DFT results

Formula, Space group, Method, Result
trigonal Mg₂ZrPt₃, #164, r²SCAN, density of states at the Fermi energy including spin-orbit interaction 0.46 per eV per atom; cohesion energy calculated with SO coupling 5.01 eV/atom
orthorhombic SrIrIn₂Ga₂, #51, r²SCAN, density of states at the Fermi energy including spin-orbit interaction 0.24 per eV per atom
orthorhombic BaIrSb₂, #63, r2SCAN+rVV10, density of states at the Fermi energy including spin-orbit interaction 0.38 per eV per atom
tetragonal Ta₄CoNi, #124, r²SCAN, density of states at the Fermi energy including spin-orbit interaction 0.93 per eV per atom; cohesion energy calculated with SO coupling 6.77 eV/atom
rhombohedral K₃PbCe₃S₈, #166, r2SCAN+rVV10, density of states at the Fermi energy including spin-orbit interaction 0.97 per eV per atom
Ba2FeSnO6, P4/mmm, r2SCAN+U, density of states at the Fermi energy including spin-orbit interaction 0.10 per eV per atom
orthorhombic HfPtCu, #63, r²SCAN, density of states at the Fermi energy including spin-orbit interaction 0.35 per eV per atom; cohesion energy calculated with SO coupling 5.85 eV/atom
orthorhombic Nd₂Ir₃Ge₅, #72, r²SCAN, density of states at the Fermi energy including spin-orbit interaction 0.31 per eV per atom
orthorhombic Y₂PdAuAl₄, #38, r²SCAN, density of states at the Fermi energy including spin-orbit interaction 0.25 per eV per atom
monoclinic MnAu₆Zn₅, #10, r²SCAN, density of states at the Fermi energy including spin-orbit interaction 0.28 per eV per atom
trigonal Ta₃MoMn₈, #156, r²SCAN, density of states at the Fermi energy including spin-orbit interaction 0.65 per eV per atom
ScAu2Zn3, P6/mmm, r²SCAN, density of states at the Fermi energy including spin-orbit interaction 0.29 per eV per atom
tetragonal TiTaVRh, #99, r²SCAN, density of states at the Fermi energy including spin-orbit interaction 0.54 per eV per atom; cohesion energy calculated with SO coupling 5.93 eV/atom
trigonal Pt₂ZnIn₂, #164, r²SCAN, density of states at the Fermi energy including spin-orbit interaction 0.29 per eV per atom
tetragonal Sc₂MnIr₅B₂, #127, r²SCAN, density of states at the Fermi energy including spin-orbit interaction 0.29 per eV per atom; cohesion energy calculated with SO coupling 6.40 eV/atom
tetragonal ordered LaIr₂Sb₁.₅As₀.₅, #115, r²SCAN, density of states at the Fermi energy including spin-orbit interaction 0.56 per eV per atom
hexagonal TmCuSn, #194, r²SCAN, density of states at the Fermi energy including spin-orbit interaction 0.29 per eV per atom
cubic NiIrZn₂, #225, r²SCAN, density of states at the Fermi energy including spin-orbit interaction 0.38 per eV per atom; cohesion energy calculated with SO coupling 3.71 eV/atom
tetragonal ordered YPt₂Sn₀.₅Ge₁.₅, #115, r²SCAN, density of states at the Fermi energy including spin-orbit interaction 0.61 per eV per atom
LaMgSb2, P4/nmm, r2SCAN+rVV10, density of states at the Fermi energy including spin-orbit interaction 0.36 per eV per atom
tetragonal MgNbAu₂, #123, r²SCAN, density of states at the Fermi energy including spin-orbit interaction 0.68 per eV per atom
monoclinic TaPd₆Ag₃, #11, r²SCAN, density of states at the Fermi energy including spin-orbit interaction 0.40 per eV per atom
tetragonal Cu₂ZnMnTe₄, #121, r2SCAN+rVV10, density of states at the Fermi energy including spin-orbit interaction 0.48 per eV per atom
Rh3Ir, I4/mmm, r²SCAN, density of states at the Fermi energy including spin-orbit interaction 1.12 per eV per atom; cohesion energy calculated with SO coupling 5.57 eV/atom